Calculated properties

monoclinic zirconium dioxide (P21/c), Ta dopant on a Zr site neighboring the O self-interstitial, charge 0, spin 1/2, about C1 symmetry, nucleus: Ta with 7 O at 1.94 to 2.31 Å, part of the defect, 3.73 Å from the atom with the most spin
functional: r2SCAN on HSE06 geometries
remark: transition-metal guests' couplings missed their lab check; this charge is never the stable one; the isotropic part lacks core polarization; in a test radical the isotropic part was over 25% off the all-electron value
axial component b of the ¹⁸¹Ta hyperfine tensor (A∥ = A_iso + 2b): -0.22 MHz

rutile SnO2 (P42/mnm), Ta on Sn's site next to Zn on Sn's site, charge 0, spin 1/2, about Cs symmetry, nucleus: Ta with 6 O at 1.86 to 2.09 Å, part of the defect, 4.92 Å from the atom with the most spin
functional: HSE06 hybrid DFT
remark: transition-metal guests' couplings missed their lab check; the isotropic part lacks core polarization; in a test radical the isotropic part was over 25% off the all-electron value
axial component b of the ¹⁸¹Ta hyperfine tensor (A∥ = A_iso + 2b): 0.08 MHz

hafnia (HfO2) (Pca21), La dopant on a Hf site neighboring a Ta dopant on a Hf site, charge +1, spin 1/2, about C1 symmetry, nucleus: Ta with 7 O at 1.93 to 2.24 Å, part of the defect, 5.1 Å from the atom with the most spin
functional: PBEsol on HSE06 geometries
remark: transition-metal guests' couplings missed their lab check; a lower, rearranged state exists; the electron may be partly the host's own; the isotropic part lacks core polarization
axial component b of the ¹⁸¹Ta hyperfine tensor (A∥ = A_iso + 2b): 0.19 MHz